DFT results

## Cr1 Ir1 Ti2(110) surface (Fm-3m, #225), 8.6-Å-thick slab
mBEEF results
remark: doubtful: it includes the strain energy of another functional's geometry
γ_surf: 2.23 J/m2

## Co2 Cu1 F8 Sr1(010) surface (Cmmm, #65), 3.6-Å-thick slab
MACE-MPA-0 (machine-learned potential) results
γ_surf: 0.32 J/m2

## Co2 Ni2 Ru3(010) surface (Cm, #8), 3.9-Å-thick slab
HISS results
remark: doubtful: it includes the strain energy of another functional's geometry
γ_surf: 2.04 J/m2

## L12 TiAl3 (Pm-3m), (111) surface, 9.1 Å film
MS-PBEl results
remark: doubtful: it includes the strain energy of another functional's geometry
γ_surf: 1.00 J/m2

## Cd1 O3 V1(100) surface (Pnma, #62), 7.1-Å-thick slab
HSE06 results
γ_surf: 0.65 J/m2

## MgZnIn (P-6m2), (11-20) surface, 11.6 Å film
PBEsol results
γ_surf: 0.68 J/m2

## Sc2Zn2Sn (P4/mbm), (100) surface, 10.2 Å film
r2SCAN results
γ_surf: 1.29 J/m2

## Au1 Cl1 Cs1 Rb1(11-20) surface (R3m, #160), 7.2-Å-thick slab
vdW-DF-cx results
remark: doubtful: it includes the strain energy of another functional's geometry
γ_surf: 0.33 J/m2